| Crystal | Space group | Case | Functional | Remark | Shortest distance between two atoms [Å] |
|---|---|---|---|---|---|
| TiNbGe<sub>2</sub>Si<sub>2</sub> | C2 | - | DFT (PBEsol) | - | 2.555 |
| CoPtGeSi | P2<sub>1</sub> | - | DFT (PBEsol) | - | 2.343 |
| bismuth disulfide | C2/m | - | DFT (PBEsol) | - | 2.064 |
| ordered IrGe<sub>0.5</sub>Si<sub>0.5</sub> | P2<sub>1</sub> | - | DFT (PBE) | - | 2.503 |
| TaW | P2/m | - | DFT (r2SCAN) | - | 2.723 |
| PtCu<sub>5</sub> | C2/m | - | DFT (r2SCAN) | - | 2.480 |
| SrCaNi4As4 | C2/m | - | DFT (PBEsol) | - | 2.325 |
| FeMoSi<sub>2</sub> | P2<sub>1</sub> | - | DFT (PBEsol) | - | 2.256 |
| TiMoN2O2 | C2/m | - | DFT (PBEsol) | - | 1.758 |
| Ge<sub>2</sub>SiC | Cm | - | DFT (PBEsol) | - | 1.817 |
| HfZrO4 | P21/m | - | DFT (PBE) | - | 2.063 |
| zirconium disulphide | P2<sub>1</sub>/c | - | DFT (PBEsol) | - | 2.477 |
| zinc gallium sulfide | I-42m | (101) surface plane, 9.3 Å film | DFT (r2SCAN) | doubtful | 2.138 |
| SiGeN<sub>2</sub>O | P2<sub>1</sub> | - | DFT (PBE) | - | 1.651 |
| ordered Sc<sub>0.8</sub>Al<sub>0.2</sub>N | C2/m | - | DFT (PBE) | - | 2.149 |
| monoclinic lithium zirconium oxide | C2/c | - | DFT (PBE) | - | 2.057 |